Calculated properties

* Bi2Te2Se (R3m), ultrathin sheet, 1-layer-thick film: PBE+D3(BJ) cleavage energy Ecl 0.46 J/m2
* WPb2 (P6_222), (0001) surface plane, slab thickness = 7.6 Å: optB86b-vdW (remark: doubtful: it includes the strain energy of another functional's geometry) surface energy γ 0.91 J/m2
* β-cristobalite SiO2 (I-42d), aluminum-on-silicon substitution (AlSi), biaxial ε∥ = +1% on (001), doping level 1/8: LDA substitution energy E_sub 2.70 eV
* B1 NbC, (0 0 1) surface plane, slab thickness = 8.9 Å: PET-MAD-S 1.6 (machine-learned potential) surface energy γ 1.43 J/m2 [experimental value: NbC (Fm-3m): mean surface energy 2.35 J/m²]
* HfWCN (P3m1), Nb substituting for Hf, 1 in 9: SCAN average DOS within approximately ±0.4 eV of the Fermi level 0.341 states/eV per atom
* ordered Ge0.5Si0.5O2 (P2_1): PBE lattice parameter a 5.064 Å, lattice parameter b 5.100 Å, unit-cell parameter c 7.135 Å, crystallographic density Dx 2.968 g cm⁻³, mean nearest-neighbor separation 1.685 Å, conventional-cell β 90.28 degrees
* Co2PtNi9 (P4/mmm), copper-on-nickel substitution (CuNi) (site 4 of 4), 5.56% Cu-doped: PBE average DOS within approximately ±0.4 eV of the Fermi level 1.450 states/eV per atom, near-EF spin polarization -64.90 %, total spin magnetic moment of the cell 17.85 Bohr magnetons, largest atomic spin magnetic moment 1.800 Bohr magnetons
* ZrNbCN (R3m): PBEsol average DOS within approximately ±0.2 eV of the Fermi level 0.329 states/eV per atom, mean carrier speed at the Fermi energy 6.804 10⁵ m/s
* spinel Si3N4: PBE static dielectric constant ε0 12.8 [experimental value: Si3N4 (amorphous): static permittivity 7.5 (298 K)]
* 4H-Ge: MS2 theoretical largest spacing between adjacent energy levels near the Fermi level 0.295 eV, theoretical gap between the highest occupied and lowest unoccupied levels 0.295 eV
* zinc-blende InSb (F-43m), tin-on-indium substitution (SnIn), 1 out of 16: MACE-MPA-0+D3(BJ) (machine-learned potential) substitution energy E_sub 0.48 eV
* Mg3ZnO4 (Pm-3m): PBE lattice parameter a 4.273 Å
* C54 TiSi2 (Fddd), (001) surface, 17.0 Å film: r2SCAN surface energy γ 2.02 J/m2
* GaAl5P6 (C222), neutral native phosphorus interstitial (P_i), 24 atoms per supercell: HSE06 theoretical gap between the highest occupied and lowest unoccupied levels 0.000 eV
* HfMoS3Te (P3m1), neutral sulfur monovacancy (VS) (site 3 of 3), 24 atoms per supercell: rev-vdW-DF2 (remark: doubtful: the average over energy may be far from the value at the Fermi level itself, and can even change the other way) average DOS within approximately ±0.4 eV of the Fermi level 0.356 states/eV per atom
* La3YO6 (Pm), neutral lanthanum monovacancy (VLa) (site 3 of 3), 30 atoms per supercell: PBE average displacement of first-nearest-neighbor atoms away from the defect site 0.296 Å, maximum host-atom displacement 0.780 Å